We ran DD-PBE0 on HSE06 geometries on a vanadium dopant on a Hf site in m-HfO$_2$ (charge -1, spin 1, about C1 symmetry, nucleus: Hf with 7 O at 2.07 to 2.26 Å, 3.39 Å from the atom with the most spin, mean of 2 alike) (remark: hardly checked against measurements for such a metal; the isotropic part lacks core polarization) and found that its isotropic hyperfine coupling constant of ¹⁷⁷Hf is 3.51 MHz and its ¹⁷⁷Hf anisotropic hyperfine parameter b (A∥ = a + 2b) is 0.17 MHz.